Calculated properties

compound & space group & system & theory & remark & result \\
\hline
InIrSr$_{2}$O$_{6}$ & C2/m, monoclinic & +1.5% biaxial strain in the (001) plane & HSE & - & largest local spin magnetic moment μ$_{spin}$ 1.266 μB \\
WUB$_{4}$ & Cmmm, orthorhombic & +2% biaxial strain in the (001) plane & HSE & doubtful & largest local spin magnetic moment μ$_{spin}$ 1.694 μB; E$_{strained}$ − E$_{unstrained}$ 13.17 meV/atom; half-trace of the in-plane stress tensor (compression negative) 9.808 GPa \\
FeB-type MnB & Pnma & spins up-down-up-down & r²SCAN & - & largest local spin magnetic moment μ$_{spin}$ 2.087 μB \\
Fe$_{2}$MgBa$_{3}$O$_{9}$ & P$\bar{3}$m1, trigonal & - & TASK & - & largest local spin magnetic moment μ$_{spin}$ 2.779 μB \\